{"formula": "dimorphite (As4S3)", "xc": "DFT-HSE06", "computed band gap [eV]": 2.78}
{"formula": "Mn6Al5Si6", "sg": "I4mm", "xc": "DFT-HSE06", "computed band gap [eV]": 0.35}
{"formula": "tetragonal aluminum titanium nitride (AlTi4N5)", "sg": "I4/mmm, #139", "xc": "anisotropic Eliashberg theory in PBEsol", "superconducting temperature by anisotropic Eliashberg theory [K]": 14.1}
{"formula": "monoclinic intermetallic Tl2In", "sg": "P21/m, #11", "xc": "optB86b-vdW", "density [g/cm³]": 10.06, "energy above competing phases [meV/atom]": 5, "states at Fermi level [per eV per atom]": 0.44}
{"formula": "cubic barium strontium gold phosphide (BaSrAuP)", "sg": "F-43m, #216", "case": "(321)-oriented surface", "xc": "r2SCAN+rVV10", "surface energy [J/m2]": 0.74}
{"formula": "monoclinic Sc4Se3S2", "sg": "C2/m, #12", "xc": "r2SCAN+rVV10", "energy of formation [eV/atom]": -2.04}
{"formula": "hexagonal Ta2N", "sg": "P-31m, #162", "xc": "Ziman's formula (on r2SCAN's electron-phonon coupling, with PBEsol's spin-orbit correction)", "rise of the phonon-limited resistivity with temperature at 300 K in r2SCAN, with any correction for spin-orbit coupling [% per K]": 0.371}
{"formula": "MoO(OH)", "sg": "R3m", "xc": "r2SCAN+U", "bulk modulus [GPa]": 110}